DFT-PBEsol run on tetragonal NbSiAs (P4/nmm, #129) finished: modulus of rigidity (G) = 109 GPa, Young's modulus of elasticity = 269 GPa
r2SCAN+rVV10 run on HfIn2SiTe (P4/nmm) finished: volume per atom = 23 Å³ per atom
r2SCAN+rVV10 run on monoclinic ScGeTe3 (P2_1/m, #11) finished: bulk modulus B = 30 GPa
hybrid DFT (HSE06) run on monoclinic S4O11 (P2_1, #4) finished: computed electronic band gap = 4.8 eV
HSE06 (on a learned potential's structures, which DFT didn't relax again where its forces were small, with any size correction from that potential's own relaxations, and in HSE06's lattice) run on orthorhombic calcium chromite (CaCr2O4) (Cmcm, #63), ion: Cu, by: interstitial, directions: 1 finished: copper interstitial migration energy along the most favorable pathway (HSE06) = 2.08 eV
rev-vdW-DF2 run on monoclinic PtNaAsS2 (P2_1, #4) finished: ΔE vs. competing phases = 13 meV per atom
vdW-DF-cx run on LiGe6(BF4)N6F6 (P-3) finished: volume per atom = 14 Å³ per atom
hybrid DFT (HSE06) run on rhombohedral Pb5O8 (lead oxide) (R-3m, #166) finished: volume per atom = 20 Å³ per atom
DFT (r2SCAN) run on triclinic MoSn2La12SrO24 (P-1, #2) finished: bulk modulus B = 117 GPa
r2SCAN+U run on Ba2FeTaO6 (Fm-3m), (110) surface finished: surface energy per unit area = 1.2 J/m2
r2SCAN+rVV10 run on tetragonal ZnLi2GeTe4 (I-42m, #121) (remark: with most of the surface rearranged) finished: ⟨γ⟩_Wulff = 0.40 J/m2, area fraction of the dominant facet family in the Wulff shape = 57 %, particle flatness (Wulff model) = 1, elongation of the equilibrium crystal shape = 1.1, Wadell sphericity of the Wulff polyhedron = 0.94, formation energy ΔEf for a 5 nm crystallite = -0.472 eV/atom
DFT-PBEsol run on orthorhombic Ca3Cu4Si2 (calcium copper silicide) (Cmmm, #65) finished: bulk modulus B = 64 GPa
DFT (r2SCAN) run on Ba2RhH6 (Fm-3m) finished: specific surface energy of the easiest face in its most favourable termination = 0.44 J/m2
DFT (r2SCAN) run on NaWO3 (R-3c) finished: bulk modulus B = 152 GPa
r2SCAN+rVV10 run on monoclinic CrTiMoO8 (chromium titanium molybdenum oxide) (P2_1/m, #11) finished: volume per atom = 14 Å³ per atom
HSE06 (on a learned potential's structures, which DFT didn't relax again where its forces were small, with any size correction from that potential's own relaxations, and in HSE06's lattice) run on orthorhombic Cs3BaPO4Te (Pmc2_1, #26), ion: Cu, by: interstitial, directions: 1 (remark: here with no correction for the supercell's size) finished: copper interstitial migration energy along the most favorable pathway (HSE06) = 0.76 eV
r2SCAN+rVV10 run on trigonal PbThI6 (lead thorium iodide) (P-31c, #163) finished: volume per atom = 45 Å³ per atom
DFT-PBEsol run on Ba2La3AsSe2S2 (I4/mmm) finished: bulk modulus B = 62 GPa
r2SCAN+rVV10 run on tetragonal Ca4SnSe5 (calcium tin selenide) (I4/m, #87), (001) surface finished: surface energy per unit area = 0.5 J/m2
hybrid DFT (HSE06) run on tetragonal Zn2PI (I-42d, #122) finished: computed electronic band gap = 2.9 eV
DFT (r2SCAN) run on tetragonal KGaTe2 (potassium gallium telluride) (I4/mcm, #140) finished: density ρ = 4.62 g/cm³, ΔE vs. competing phases = -41 meV per atom, atomization energy per atom = 2.90 eV/atom
r2SCANh run on triclinic In7Cd15HgCu8BS32 (P1, #1) finished: computed electronic band gap = 1.3 eV
the study of a defect (r2SCAN, against HSE06's band edges) run on stannite copper zinc silicon selenide, hydrogen in an interstitial position (H_i) finished: defect formation enthalpy at mid-gap EF under the growth conditions most favourable to the defect = 1.92 eV
DFT (r2SCAN) run on trigonal SnGa3HgTa12C8 (P3m1, #156) finished: modulus of rigidity (G) = 122 GPa, Young's modulus of elasticity = 309 GPa
the study of a defect (r2SCAN, against HSE06's band edges, with one trapped carrier's self-interaction removed) run on Ba4Al5SiAsO12 (I-4), N on O's site finished: defect formation enthalpy at mid-gap EF under the growth conditions most favourable to the defect = 0.39 eV
DFT (r2SCAN) run on V3MoN5 (P63mc) finished: E_f = -1.0 eV/atom
DFT (r2SCAN) run on tetragonal Hf4Ti2Os4Au3 intermetallic (I4/mmm, #139) finished: density ρ = 16.16 g/cm³, ΔE vs. competing phases = 87 meV per atom, atomization energy per atom = 6.60 eV/atom, electronic DOS g(EF) = 0.39 per eV per atom
hybrid DFT (HSE06) run on cubic Ba2HfSnO6 (barium hafnium tin oxide) (Fm-3m, #225) finished: net magnetic moment μ = 0.0 μB/atom
hybrid DFT (HSE06) run on rhombohedral InNaSeS (R3m, #160) finished: computed smallest direct gap = 2.28 eV, computed band gap with SOC = 1.95 eV
DFT (r2SCAN) run on Li6SrPb2O6 (R-3) finished: computed smallest direct gap = 2.82 eV
DFT (r2SCAN) run on FeRh2Pd (P4/mmm) finished: volume per atom = 14 Å³ per atom
G₀W₀@r2SCAN (with r2SCAN's spin-orbit coupling added) run on orthorhombic Sr4SiTeSe (Pnma, #62) finished: computed direct QP gap (G₀W₀+SOC) = 1.13 eV, computed energy of the minimum direct gap above Eg in G₀W₀ with SO coupling = 0.00 eV